Calculated properties

Crystal, System, Method, Mean anion–cation relative displacement [Å], Average dynamical charge per anion along the switching path [e]
polar orthorhombic (Pca21) ZrO2 with Cr on 6.25% of the cation sites and compensating vacancies on 1.56% of the O sites, "stress-free, one quasi-random Zr30Cr2O63 cell, uniform polarization reversal with oxygen crossing the cation planes, through Pbcm", r2SCAN+rVV10, 0.768, -2.03
orthorhombic Pca2₁ ZrO2, "(001) film at -1% biaxial strain, uniform polarization reversal with the polar and spacer layers swapping roles", r2SCAN+rVV10, 0.594, -2.01